Simulation summary

According to r2SCAN, Hf6InSn (Pm-3) has a nearest neighbours (Hf–Hf) of 2.78 Å, a nearest neighbours (Hf–In) of 3.11 Å and a nearest neighbours (Hf–Sn) of 3.12 Å.

According to r2SCAN, Zr2Rh5Pt (Pbam) has a nearest neighbours (Zr–Rh) of 2.75 Å, a nearest neighbours (Rh–Pt) of 2.78 Å and a nearest neighbours (Rh–Rh) of 2.78 Å.

At the r2SCAN level, In8Pt3La3 (No. 12) shows a nearest neighbours (Pt–In) of 2.68 Å and a nearest neighbours (La–In) of 3.29 Å.

At the r2SCAN level, Fe2Cr (No. 139) shows a nearest neighbours (Cr–Fe) of 2.48 Å and a nearest neighbours (Fe–Fe) of 2.48 Å.

At the r2SCAN level, MgScGe2 (No. 123) shows a nearest neighbours (Mg–Ge) of 2.92 Å and a nearest neighbours (Sc–Ge) of 2.92 Å.

At the r2SCAN level, Ir2Y3Ge4 (No. 12) shows a nearest neighbours (Ir–Ge) of 2.44 Å and a nearest neighbours (Y–Ge) of 2.91 Å.

According to r2SCAN, CaAlAs (Cmcm) has a nearest neighbours (Al–As) of 2.57 Å and a nearest neighbours (Ca–As) of 3.01 Å.

At the r2SCAN+rVV10 level, AlKS4 (No. 2) shows a nearest neighbours (S–S) of 2.06 Å, a nearest neighbours (Al–S) of 2.24 Å and a nearest neighbours (K–S) of 3.18 Å.

According to r2SCAN, Sc3Lu2S6 (No. 12) has a nearest neighbours (Sc–S) of 2.58 Å and a nearest neighbours (Lu–S) of 2.64 Å.

At the r2SCAN level, Ti12Bi15BaO48 (No. 1) shows a nearest neighbours (Ti–O) of 1.73 Å, a nearest neighbours (Bi–O) of 2.19 Å and a nearest neighbours (Ba–O) of 2.62 Å.

According to r2SCAN+rVV10, ZrRb2Br4F2 (No. 12) has a nearest neighbours (Zr–F) of 1.98 Å, a nearest neighbours (Zr–Br) of 2.64 Å and a nearest neighbours (Rb–F) of 2.97 Å.

At the r2SCAN level, IrAsP (No. 4) shows a nearest neighbours (Ir–P) of 2.32 Å and a nearest neighbours (As–P) of 2.35 Å.